Computed values

When BiRu<sub>4</sub>P in P4mm, tetragonal is calculated with DFT-PBEsol, the average DOS within approximately ±0.2 eV of the Fermi level is 0.944 states/eV per atom.
When Cu<sub>2</sub>NiRu in Cm, monoclinic is calculated with PET-OMat-S (machine-learned potential), the volume per atom is 12.2 A^3/atom.
When ditantalum boride (Ta<sub>2</sub>B) in P-3m1, trigonal (in the Ta<sub>2</sub>C lattice) is calculated with DFT-PBEsol, the average nearest-neighbor distance is 2.212 Å and the average distance from the B site to its 6 nearest neighbors is 2.212 Å.
When a two-dimensional crystal of yttrium trichloride (YCl<sub>3</sub>) (biaxial in-plane strain ε = +1.5%) is calculated with HSE06@PBE, the IP is 9.39 eV.
When rock-salt hafnium monoboride in Fm-3m, cubic is calculated with DFT-PBE, the average DOS within approximately ±0.2 eV of the Fermi level is 0.559 states/eV per atom and the avg. Fermi velocity v<sub>F</sub> is 6.720 10⁵ m/s.
When K3MgFe2F9 in Cmmm is calculated with PBE+U, the net magnetization is 0.00 μB/atom.
We ran WC on Mo<sub>4</sub>Ti<sub>8</sub>CN<sub>3</sub> in P-3m1, trigonal (remark: doubtful: it includes the strain energy of another functional's geometry) and found that its heat of formation is -0.91 eV/atom.
We ran DFT-PBE on NbZrSi<sub>2</sub> in Pmmm, orthorhombic and found that its average DOS within approximately ±0.2 eV of the Fermi level is 0.563 states/eV per atom and its avg. Fermi velocity v<sub>F</sub> is 5.219 10⁵ m/s.